Calculations on Mg2HfGeO6 [R3] with WC yield a mean electron effective mass of 0.45 electron masses.